HSE06 ΔSCF on r2SCAN geometries run on baddeleyite-type HfO2, carbon substituting for oxygen complexed with interstitial copper, charge -1, on the O site with 4 Hf at 2.14 to 2.25 Å, atom: Cu with 3 O at 1.90 to 2.44 Å, 1 C at 1.92 Å and 5 Hf at 2.57 to 2.81 Å, part of the defect (remark: such values missed their lab check, which had only other elements) finished: Cu 2p binding energy minus that of copper substituting for hafnium in charge state -3 = 2.88 eV